Formula & Space group & Functional & Remark & Mixing enthalpy with respect to P-62m Ag5Si and P-62m Ag5Ge [meV per atom] \\
\hline
Ag10SiGe & Imm2 & AM05 & doubtful: it includes the strain energy of another functional's geometry & 0.650 \\